PBE+D3(BJ) gives Zr2WMoS8 [P3m1] (at 3 GPa) (remark: doubtful) an average DOS within approximately ±0.4 eV of the Fermi level of 0.164 states/eV per atom. r2SCAN+D3(BJ) predicts that B2NP [P3m1] (at 2 GPa) has an average DOS within approximately ±0.4 eV of the Fermi level of 0.212 states/eV per atom. DFT (PBE) gives FeNiB [Amm2] an average DOS within approximately ±0.4 eV of the Fermi level of 0.820 states/eV per atom, a spin polarisation near the Fermi level of -31.07 % and a largest single-site spin moment (m_max) of 1.896 μB. r2SCAN+D3(BJ) gives Ba2Pd7Hg3O14 [C2/m] an average DOS within approximately ±0.4 eV of the Fermi level of 0.153 states/eV per atom. DFT (LDA) gives Fe3NiB2 [Cmcm] (-1% biaxial strain in the (001) plane) an average DOS within approximately ±0.4 eV of the Fermi level of 0.721 states/eV per atom, a spin polarisation near the Fermi level of -25.29 % and a largest single-site spin moment (m_max) of 2.149 μB. DFT (r2SCAN) gives ordered Hf0.125Ti0.875Si [Fmmm] (+3% biaxial strain in the (100) plane, other dimensions held) an average DOS within approximately ±0.4 eV of the Fermi level of 0.567 states/eV per atom, a strain-induced change in total energy of 22.42 meV per atom and an avg. in-plane stress (+ = tension) of 7.834 GPa. WC gives CoGa3 [P4_2/mnm] an average DOS within approximately ±0.4 eV of the Fermi level of 0.400 states/eV per atom. DFT (PBEsol) predicts that Ru3AuAlB7 [Pm] (+1% biaxial strain in the (001) plane) has an average DOS within approximately ±0.4 eV of the Fermi level of 0.284 states/eV per atom and an avg. in-plane stress (+ = tension) of 3.307 GPa. WC gives Ru4RhCoAl6 [P4mm] (+1.5% biaxial strain in the (001) plane) an average DOS within approximately ±0.4 eV of the Fermi level of 0.560 states/eV per atom. SCAN predicts that ordered Ta0.5Nb0.5W [C2/m] (C2/m order with 44% unlike pairs) has an average DOS within approximately ±0.4 eV of the Fermi level of 0.688 states/eV per atom. DFT (r2SCAN) predicts that V3TaNb2C6 [P-6] (+2.4% shear strain between [11-20] and [1-100]) has an average DOS within approximately ±0.4 eV of the Fermi level of 0.464 states/eV per atom. SCAN predicts that Ru2Si [Pnma] has an average DOS within approximately ±0.4 eV of the Fermi level of 0.713 states/eV per atom. DFT (PBEsol) gives CdS [P-6m2] an average DOS within approximately ±0.4 eV of the Fermi level of 0.204 states/eV per atom. DFT (PBE) gives Ti3Nb3Al2C4 [P3m1] (+1.5% biaxial strain in the (0001) plane) an average DOS within approximately ±0.4 eV of the Fermi level of 0.329 states/eV per atom. DFT (r2SCAN) predicts that delta-molybdenum mononitride [P6_3mc] (+1.5% biaxial strain in the (0001) plane) has an average DOS within approximately ±0.4 eV of the Fermi level of 0.356 states/eV per atom, a strain-induced change in total energy of 8.176 meV per atom and an avg. in-plane stress (+ = tension) of 8.491 GPa. DFT (PBEsol) gives MnCuP [Pnma] an average DOS within approximately ±0.4 eV of the Fermi level of 0.498 states/eV per atom, a spin polarisation near the Fermi level of -32.26 % and a largest single-site spin moment (m_max) of 1.212 μB. DFT (PBEsol) gives PdPt2Co3O6 [C2/m] (at 4 GPa) an average DOS within approximately ±0.4 eV of the Fermi level of 0.278 states/eV per atom. r2SCAN+rVV10 predicts that HgBi2 [Fmmm] has an average DOS within approximately ±0.4 eV of the Fermi level of 0.379 states/eV per atom. revPBE+D3(BJ) gives Ga5AlN5P [P3m1] (+0.75% shear strain between [1-100] and [11-20]) an average DOS within approximately ±0.4 eV of the Fermi level of 0.045 states/eV per atom. DFT (LDA) gives ScB7N8 [Pmm2] an average DOS within approximately ±0.4 eV of the Fermi level of 0.092 states/eV per atom. DFT (PBEsol) predicts that HfWO4 [Pc] (at 4 GPa) has an average DOS within approximately ±0.4 eV of the Fermi level of 0.324 states/eV per atom. DFT (PBEsol) gives TaSiC2 [P3m1] (+2.4% biaxial strain in the (0001) plane, other dimensions held) an average DOS within approximately ±0.4 eV of the Fermi level of 0.285 states/eV per atom, a strain-induced change in total energy of 20.55 meV per atom and an avg. in-plane stress (+ = tension) of 10.85 GPa. rev-vdW-DF2 predicts that Mo3ReS8 [P-6m2] (+2% uniaxial strain along [11-20]) has an average DOS within approximately ±0.4 eV of the Fermi level of 0.260 states/eV per atom. DFT (PBE) predicts that In6GaTe6Se [R3m] (-1% biaxial strain in the (0001) plane) has an average DOS within approximately ±0.4 eV of the Fermi level of 0.393 states/eV per atom.